Simulation summary

Formula & Case & Method & Result \\
\hline
α-GaN & Mg on the Ga site complexed with Mn on the Ga site, charge 0, spin 3/2, about Cs symmetry, nucleus: Ga with 4 N at 1.94 to 1.98 Å, 3.17 Å from the atom with the most spin, mean of 2 alike & DD-PBE0 on HSE06 geometries & quadrupole coupling eQVzz/h of ⁶⁹Ga 9.03 MHz; net spin on the atom (in its Voronoi cell) 0.006 electrons \\
monoclinic Ga2O3 & Mg on the Ga site complexed with N on the O site, charge +3, spin 1/2, on the O site with 3 Ga at a mean 1.91 Å and the Ga site with 6 O at a mean 2.00 Å, about C1 symmetry, nucleus: Ga with 4 O at 1.77 to 1.98 Å, 2.58 Å from the atom with the most spin & HSE06 hybrid DFT & quadrupole coupling eQVzz/h of ⁶⁹Ga 52.7 MHz; field-gradient asymmetry η 0.36; net spin on the atom (in its Voronoi cell) 0.014 electrons; net s spin on the atom (in its PAW sphere) 0.004 electrons; net p spin on the atom (in its PAW sphere) 0.008 electrons; net d spin on the atom (in its PAW sphere) 0.004 electrons \\